* H-terminated Si(001)-(2×1) except at the reaction site, reaction Si2H6(g) → SiH3* + SiH3* (dissociative adsorption) at neighbouring atoms of two dimers in one row (bare Ge and bare Ge), 2.36 nm² cell: transition-state theory on r2SCAN+rVV10 (remark: this method missed its lab check on barriers) log10 of the rate coefficient in s⁻¹ for crossing the barrier out of the adsorbed state at 800 °C 10.0, log10 of the rate coefficient in s⁻¹ for crossing the barrier out of the adsorbed state at 1000 °C 10.2
* H-terminated Si(001)-(2×1) except at the reaction site, reaction Cl* + H* → HCl(g) (recombinative desorption) with one atom from each of two neighbouring top atoms that aren't dimerised (SiH-Cl and GeH-H), 2.36 nm² cell: transition-state theory on ωB97M-V//r2SCAN+rVV10 with a CCSD(T) cluster correction (remark: r2SCAN+rVV10 missed its lab check on barriers; a lower path may exist) log10 of the rate constant in s⁻¹ at 400 °C -3.5, log10 of the rate constant in s⁻¹ at 600 °C 0.3, log10 of the rate constant in s⁻¹ at 800 °C 2.7, log10 of the rate constant in s⁻¹ at 1000 °C 4.3
* α-cristobalite SiO$_{2}$(101) slab terminated with F at an areal density of 4.9 nm⁻², etch step (*O)2SiF2 + HF(g) + HF(g) → (*O)SiF3 + *OH + HF(g) (HF breaking the Si-O back bond, with a second HF as the proton's relay; once the site has reacted with 1 HF), 1.63 nm² cell: transition-state theory on HSE06-D3(BJ)//r2SCAN+rVV10 with a CCSD(T) cluster correction (remark: r2SCAN+rVV10 missed its lab check on barriers) common logarithm of the rate coefficient in s⁻¹ for crossing the barrier from the adsorbed state at 25 °C -7.1, common logarithm of the rate coefficient in s⁻¹ for crossing the barrier from the adsorbed state at 250 °C 0.2, common logarithm of the rate coefficient in s⁻¹ for crossing the barrier from the adsorbed state at 600 °C 3.9